Calculated properties

| Compound | Space group | Case | Method | DOS near EF (about ±0.2 eV) [states/eV per atom] |
|---|---|---|---|---|
| Mo2 Pd3 | I4/mmm | (110) surface, 7.7 Å thick layer | PBEsol | 0.937 |